Calculated properties

| compound | system | method | remark | result |
|---|---|---|---|---|
| Si(111):H (1 H on each outermost Si) | recoil ejection of SiH from the surface, kick 50° from the outward normal at a random open azimuth to the whole SiH group, which has 3 Si-Si bonds to the surface and whose Si lies 1.50 Å below the highest atom, 1.15 nm² cell at 0 K | r²SCAN | Bader's method divides the host's own bonds unreliably | atoms-in-molecules (AIM) charge on the kicked Si before the impulse 0.66 e; average QTAIM charge of the Si atoms directly bonded to it before the impulse -0.03 e |
| Si0.5Ge0.5(100)-(2×1) with one H on each dimer atom, then O added at 6.5 per nm² | recoil ejection of SiHO2 from the surface, kick along the outward normal to the group SiHO2 as a whole with ligands that it shared with its neighbours, which has 1 Si-O, 1 O-Ge and 1 O-Si bonds to the surface and whose Si lies 1.21 Å below the highest atom, 1.22 nm² cell at 0 K | r²SCAN | Bader's method divides the host's own bonds unreliably | atoms-in-molecules (AIM) charge on the kicked Si before the impulse 3.07 e; average QTAIM charge of the Ge atoms directly bonded to it before the impulse 0.76 e; average QTAIM charge of the Si atoms directly bonded to it before the impulse 2.58 e |